Computed values

crystal	case	theory	remark	change in s-orbital occupation in the atomic sphere relative to the same atom in the defect-free structure
amorphous InGaZnO4 of low density (5.53 g/cm³)	Ga atom (with a share of the trapped electrons; neighbours O at 1.85, 1.86 and 1.88 Å; nearest metal In at 2.69 Å; 1.16 Å from the defect) at an O vacancy (charge 0; the missing O was bonded to 2 In and 1 Ga; nearest metals Ga at 1.2 Å, In at 1.8 Å, In at 2.6 Å, Ga at 3.3 Å and Zn at 3.6 Å)	r2SCAN	a learned potential made the glass	0.06